First-principles data

- MgAl2GeO6 (R3): optPBE-vdW energy of formation -2.79 eV per atom
- BaSrFe2O6 (P4/mmm): OFR2 (remark: doubtful: it includes the strain energy of another functional's geometry) energy of formation -2.11 eV per atom
- Nb3TiSi2Sn2 (P-3m1), P-3m1 order with 20% unlike pairs: HSE (remark: doubtful: it includes the strain energy of another functional's geometry) energy of formation -0.32 eV per atom
- In3AlNP3 (P3m1): r²SCAN energy of formation -0.27 eV per atom
- Cs2RhCl2Br4 (I4/mmm): GGA-PBEsol energy of formation -1.22 eV per atom
- YMgAsO (P4/nmm): GGA-PBEsol energy of formation -2.01 eV per atom
- VPbGe (P3112): MS1 (remark: doubtful: it includes the strain energy of another functional's geometry) energy of formation 0.24 eV per atom
- Sr3Ga3Ge2TaO14 (P321): GGA-PBEsol energy of formation -2.43 eV per atom
- Co3Ga (Cmcm): PET-OMat-S (machine-learned potential) energy of formation -0.09 eV per atom
- Ni5AlAs (P4/mmm): LAK energy of formation -0.30 eV per atom
- RuInF6 (R-3m): GGA-PBEsol (remark: not the ground state) energy of formation -1.78 eV per atom
- Ru3Pd3Al5Ga (Cmm2): AM05 (remark: doubtful: it includes the strain energy of another functional's geometry) energy of formation -0.80 eV per atom
- CoTaNbSb3 (I212121): PET-OMat-S (machine-learned potential) energy of formation -0.05 eV per atom
- HgSn2Zn3O6 (P4mm): rev-vdW-DF2 energy of formation -1.02 eV per atom
- CoAl2Si2 (C2/m): HSE (remark: doubtful: it includes the strain energy of another functional's geometry) energy of formation -0.19 eV per atom
- Co3PtGe4 (C2/m): r²SCAN energy of formation -0.11 eV per atom